First-principles data

a random bcc W0.5Mo0.5 alloy by r2SCAN -> mean Bader partial charge of Mo 0.09 e, mean Bader partial charge of W -0.09 e